DFT results

Q: What does DFT-PBEsol give for the point defect S_O (site 2 of 7) in monoclinic Pb4Zr3TiO12 in Cm, monoclinic (8.33% S doping)?
A: The theoretical maximum bandgap in the neighbourhood of the Fermi energy is 2.154 eV and the theoretical E_gap (HOMO-LUMO) is 2.154 eV.

As measured, bulk Ti3Ir (A15, Pm-3n) has a band gap of 0 eV (a metal, no gap).
Q: What does DFT-HSE06 give for a (110) slab of cubic Ti3Ir in Fm-3m, cubic (6.6 Å thick film)?
A: The theoretical E_gap is 0.00 eV.

Task: estimate the DFT-r2SCAN result for the point defect Cu_Ru in face-centered cubic Ru (sublattice concentration 1/27).
Answer: substitutional energy 0.42 eV

Q: What does DFT-PBEsol give for tetragonal Rh2AgAu3Zn6 in I4mm, tetragonal?
A: The polycrystalline longitudinal sound velocity is 4.081 km/s, the transverse acoustic velocity vT in polycrystalline form is 1.846 km/s and the θD^el is 253.8 K.

Task: estimate the vdW-DF result for the point defect Na_Sr in orthorhombic Sr2SnO4 in Cmce, orthorhombic (sublattice concentration 1/8) (remark: doubtful: it includes the strain energy of another functional's geometry).
Answer: substitutional energy 4.54 eV

Task: estimate the r²SCAN+D3(BJ) result for rhombohedral Sn2PtS6 in R-3, rhombohedral.
Answer: enthalpy of formation -0.59 eV/atom

Task: estimate the DFT-r2SCAN result for the point defect S_Se in cubic Rb2SeCl6 in Fm-3m, cubic (sublattice concentration 1/4).
Answer: substitutional energy 1.16 eV

Task: estimate the DFT-PBEsol result for the point defect Ru_Ta in orthorhombic ZrTaN3 in Pnma, orthorhombic (sublattice concentration 1/8).
Answer: substitutional energy 4.98 eV

Q: What does HSEsol give for orthorhombic Ti3Ru3Ni2Al2 in Amm2, orthorhombic?
A: The theoretical E_gap is 0.00 eV.

Q: What does PET-MAD-S 1.6 (machine-learned potential) give for K2HOBr in P21/m?
A: The V/N is 23.0 Å3/atom.

Q: What does DFT-r2SCAN give for a neutral Ir-on-Ti antisite in Ti2Ir6B in P4/mmm (36-atom cell)?
A: The average DOS within approximately ±0.4 eV of the Fermi level is 0.573 states/eV per atom.

Q: What does AM05 give for the point defect S_O (site 7 of 8) in monoclinic CaLa3Ti4O12 in Pm, monoclinic (sublattice concentration 1/24)?
A: The average DOS within approximately ±0.4 eV of the Fermi level is 0.388 states/eV per atom.